UIrS4 (#10)
functional: r²SCAN+rVV10
absolute local spin moment on U including SOC: 1.07 μB

Ag2ZnGeTe4 (#121)
functional: r²SCAN+rVV10
density of electronic states at ε_F: 0.029 per eV per atom

NiB (P212121)
functional: DFT (r2SCAN)
resistivity × MFP, worst axis: 17.7 ×10⁻¹⁶ Ω m²

HfV(PO4)3 (R3c)
functional: r²SCAN shifted to the HSE06 gap
calculated E_onset − E_g: 0.03 eV
photon energy hν at the 10 per micron onset of direct absorption: 2.90 eV
α_direct at λ = 589 nm: 0.00 per μm
theoretical maximum power conversion efficiency of a 0.5 μm thick solar cell from direct absorption: 9.2 %

Ca3SbTe (#64)
functional: r²SCAN+rVV10
mean net atomic charge of Ca from Bader analysis: 1.35 e
mean net atomic charge of Sb from Bader analysis: -2.08 e
mean net atomic charge of Te from Bader analysis: -1.57 e

CaMnCoC2 (#119)
functional: DFT (r2SCAN)
average volume per atom: 12.0 A^3/atom

AuTiS2 (#166)
functional: DFT (r2SCAN)
Au–S nearest-neighbor distance: 2.33 Å
Ti–S nearest-neighbor distance: 2.43 Å

ScZrPdZn (#99)
functional: DFT (r2SCAN)
V_zz(Zn): 1.71 ×10²¹ V/m²
EFG asymmetry parameter η at the Zn site: 0.00
size of the Zn NMR quadrupolar coupling C_Q: 5.05 MHz
Zn NQR frequency ν_NQR (highest line): 1.51 MHz